First-principles data

Ti3MnCu2Se8 (#166) | r2SCAN meta-GGA | magnetisation: 0.20 T | spin polarisation at Fermi level: 86 %